DFT results

r²SCAN run on WP2 (space group Cmc21) finished: N(E) within ~0.2 eV of EF = 0.165 states/eV per atom
GGA-PBE run on WC-type NbN (11-20), 5.9 Å slab finished: work function φ = 3.6 eV [experiment: NbN (phase not stated): work function 3.92 eV]